Computed values

cubic aluminium antimonide, substitutional Te on the Sb site (Te(Sb)), in the q = +1 charge state by DFT (PBEsol) => on-site IFC of Te (isotropic) 6.2 eV/Å²
diamond-cubic germanium in Fd-3m, Te on a lattice site (Te(Ge)), in the q = +2 charge state by hybrid DFT (HSE06) (remark: from a small supercell, whose images affect the defect strongly) => on-site IFC of Te (isotropic) 8.4 eV/Å²
4H-SiC in P63mc, Te on C's site, 4H polytype, quasi-cubic (k) C site, charge +2 by DFT (r2SCAN) => Te self-force constant along the softest principal axis 25.7 eV/Å², on-site force constant of Te along the intermediate principal axis 25.7 eV/Å², on-site spring constant k_max of tellurium in the direction of greatest stiffness 26.1 eV/Å²
zinc-blende gallium(III) arsenide, substitutional Te on the As site (Te(As)), in the q = +1 charge state by hybrid DFT (HSE06) => on-site IFC of Te (isotropic) 8.8 eV/Å²
diamond (carbon), Te on a lattice site (Te(C)), in the q = +2 charge state by DFT (r2SCAN) => on-site IFC of Te (isotropic) 60.1 eV/Å²